With PBE, we obtain for MoWNaO6 in F-43m a mean atomic volume of 12.8 Å^3/atom.

With r2SCAN, we obtain for InScY in Pnma (ISPIN = 1) a mean atomic volume of 26.5 Å^3/atom.

With r2SCAN, we obtain for Rb2As4O7 in C2 a magnetic moment of 0.00 μB/atom.

Calculations on Be5LiH11 in P2_1/c with r2SCAN yield a calculated VBM–CBM gap of 4.52 eV.